Task: estimate the PET-OMAD-S (machine-learned potential) result for BaSrTi2O6 (P4/mmm).
Answer: lowest Γ-point phonon frequency excluding acoustic modes (imaginary reported as negative) -135.1 cm^-1

Q: What does SevenNet-l3i5+D3(BJ) (machine-learned potential) give for 2H-WSe2 (P63/mmc) (-1% biaxial strain in the (0001) plane)?
A: The strain energy per atom is 2.746 meV/atom and the average in-plane stress (tensile positive) is -2.232 GPa.

Q: What does PBE give for Ca2CuGe (Amm2)?
A: The V/N is 25.4 Å3/atom.

Task: estimate the r²SCAN result for HfCu2Al (P4mm) (on the lattice of TiCu2Al).
Answer: average DOS within approximately ±0.2 eV of the Fermi level 0.502 states/eV per atom and mean Fermi velocity ⟨v_F⟩ 4.955 10⁵ m/s

Task: estimate the PET-OMAD-S+D3(BJ) (machine-learned potential) result for LiCuO2 (C2/m) (at 2.5 GPa) (remark: without LO-TO splitting).
Answer: highest Γ-point phonon frequency 655 cm^-1

Task: estimate the PBE result for Ta3W2Ru5 (P2/m) (-2% biaxial strain in the (001) plane).
Answer: maximum distance from Ru to its first-shell neighbors 3.224 Å and ε_zz (z normal to the (001) plane) 2.277 %

Q: What does r²SCAN give for Ca2HfO4 (Pbam)?
A: The V/N is 13.1 Å3/atom.

Task: estimate the PBEsol result for AgMgHBr2 (Pmmm).
Answer: formation energy from the elements -0.57 eV atom⁻¹

Task: estimate the PBEsol result for HfCo2 (Fd-3m) (-0.5% biaxial strain in the (001) plane) (remark: doubtful).
Answer: net spin moment 0.18 μB/atom

Q: What does PBE+D3 give for Bi3SbSeTe5 (Cm) (+2% biaxial strain in the (100) plane)?
A: The strain energy per atom is 5.728 meV/atom and the average in-plane stress (tensile positive) is 1.356 GPa.

Task: estimate the PW91 result for ReMoTe4 (P-6m2).
Answer: average DOS within approximately ±0.2 eV of the Fermi level 0.624 states/eV per atom

Task: estimate the LDA result for LiInO2 (I41/amd) (+3.6% biaxial strain in the (001) plane).
Answer: strain energy per atom 19.57 meV/atom and average in-plane stress (tensile positive) 7.650 GPa